TaWMoP3 (Pmm2), neutral Ta vacancy (site 1 of 2), 48-atom cell, from the pure elements by GGA-PBEsol -> formation energy E_f 3.10 eV
intermetallic Ti8PdNi3 (P4/mmm, no. 123), point defect Vac(Ni)^0 (site 2 of 2), 48-atom cell, from the pure elements by SevenNet-l3i5 (machine-learned potential) -> formation energy E_f 1.61 eV
LiBaSb (lithium barium antimonide) (P63/mmc, no. 194), point defect Vac(Ba)^0, 24-atom cell, from the pure elements by r²SCAN (remark: doubtful: it includes the strain energy of another functional's geometry) -> formation energy E_f 4.06 eV
ordered Sc3.5Ga1.5N (Cmmm, no. 65), point defect Ga(i)^0, 24-atom cell, from the pure elements by r²SCAN+SOC -> formation energy E_f 1.09 eV